When a niobium adatom on copper (110) is calculated with r2SCAN+rVV10 (remark: functionals disagree on its spin), the distance to the nearest Cu atom (at the easiest hop's saddle) is 2.42 Å, the height above the clean surface's outermost atom (at the easiest hop's saddle) is 1.19 Å, the Bader charge (at the easiest hop's saddle) is 0.75 e and the magnitude of its Hirshfeld spin moment (at the easiest hop's saddle) is 2.02 μB. When a single W adatom on a (1×1) Cu bilayer on W(110) is calculated with r2SCAN+rVV10 (remark: probably depends on the cell's size; functionals disagree on its spin; the added element's arrangement is assumed), the distance to the nearest Cu atom (at the easiest hop's saddle) is 2.39 Å, the height above the clean surface's outermost atom (at the easiest hop's saddle) is 0.13 Å, the Bader charge (at the easiest hop's saddle) is 0.51 e and the magnitude of its Hirshfeld spin moment (at the easiest hop's saddle) is 0.00 μB.